Task: estimate the TASK result for an O vacancy near the interface of amorphous ZrO2 on amorphous Al2O3 (0.9 Å into the amorphous Al2O3 from interface 1, at a site bonded to 2 Al + 1 Zr) (remark: one site in one model; a metastable level in HSE06; includes a wider rearrangement of the stack; not converged with the cell's size; a lower structure may be missing; the same calculation in HSE06 missed its lab check).
Answer: thermodynamic charge-state transition energy (+2/+1) measured from the valence band top of amorphous ZrO2 3.59 eV

Task: estimate the HISS result for interstitial H atom in the vicinity of the a-ZrO2/a-SiO2 interface (1.3 Å into the amorphous SiO2 from interface 1, bonded to 1 O at charge +1, bonded to 1 Si at charge -1) (remark: one site in one model; one charge is only metastable; the H stays a proton, with its electrons on the stack's own atoms; the same calculation in HSE06 missed its lab check).
Answer: thermodynamic charge-state transition energy (+1/0) measured from the valence band top of amorphous ZrO2 5.90 eV